Br5MoORb2 (I4mm) by mBEEF -> magnetic moment 0.11 μB/atom
KAgTe (P-62m) by GGA-PBEsol -> formation energy -0.54 eV/atom
AlCo2CuPt2 (P4mm) by r²SCAN -> lowest optical phonon at the zone centre (negative if imaginary) 70.55 cm⁻¹
Cd3Mg2S5 (Imm2), ε_biax = -1% in the (100) plane by LDA -> volume 23.1 Å³/atom
Al2Cu2Hf2NiRh (P-4m2) by PET-OMat-S (machine-learned potential) -> bulk modulus 150 GPa
AlBO4Zn (I-4) by LDA -> volume 9.9 Å³/atom
Br2ClRb3 (P-3m1), with the lattice vectors of Cs3ClBr2 by PBEsol+SOC -> lowest optical phonon at the zone centre (negative if imaginary) 30.94 cm⁻¹
Ag3Sc2 (I4/mmm) by r²SCAN -> lattice constant a 3.504 Å, lattice constant c 15.60 Å, density 7.168 g/cm³, mean distance to the nearest neighbour 2.911 Å
L12 Co3Ta (Pm-3m), +1.5% biaxial (001) strain at constant perpendicular cell length by PET-MAD-S 1.6 (machine-learned potential) (remark: without LO-TO splitting) -> highest zone-center phonon 244 cm-1
Nb2SSe (Pmm2) by LDA -> density of states within about 0.4 eV of the Fermi level 0.627 states/eV per atom
CaIrP (P-6m2) by r²SCAN -> formation energy -1.02 eV/atom
AtCl2Li3 (Imm2) by rev-vdW-DF2 -> elastic Debye temperature 159.7 K
MoN4Ti3 (P-6m2) by SOGGA11 -> volume 9.8 Å³/atom
Sn3MgSe2Te2 (R3m) by PET-OMat-S (machine-learned potential) (remark: without LO-TO splitting) -> highest zone-center phonon 204 cm-1
MoZr4 (I4/m) by r²SCAN -> resistivity from phonons at 300 K (in the basal plane) 76.13 μΩ cm, resistivity from phonons at 300 K (along c) 59.09 μΩ cm, electron-phonon coupling constant λ 1.167, electrons' mean free path at 300 K 1.665 nm
BiCdCl6Tl (P312) by GGA-PBEsol -> bulk modulus 17 GPa
PbSSe4Zn4 (R3m) by MACE-MPA-0 (machine-learned potential) -> volume 25.5 Å³/atom
Hf3O8Sr2 (C2/m) by r²SCAN -> lattice constant a 11.86 Å, lattice constant b 6.516 Å, lattice constant c 5.451 Å, density 7.069 g/cm³, mean distance to the nearest neighbour 2.126 Å, β of the conventional cell 110.7 °
AlN2Sc (I41/amd) by TM -> volume 10.0 Å³/atom
CdCsNaO2 (C2/m) by MACE-MPA-0 (machine-learned potential) (remark: without LO-TO splitting) -> highest zone-center phonon 425 cm-1
HfN3TiV (Imm2) by LDA -> density of states within about 0.2 eV of the Fermi level 0.523 states/eV per atom
AsGa2In3Sb4 (R3m), -0.75% strain applied along the [0001] axis by r²SCAN -> energy relative to the unstrained cell 0.481 meV/atom, uniaxial stress, positive in tension -0.658 GPa
2H-germanium, -2% strain applied along the [1-100] axis by rSCAN -> energy relative to the unstrained cell 3.894 meV/atom, uniaxial stress, positive in tension -2.709 GPa
Lu2N3Zr (P-3m1) by HSE -> volume 12.8 Å³/atom